Fe2CoRuSb8 [P2/m] was studied in r²SCAN, where its saturation magnetisation μ_0M_s equals 0.023 T and its spin polarization at EF equals 5 %.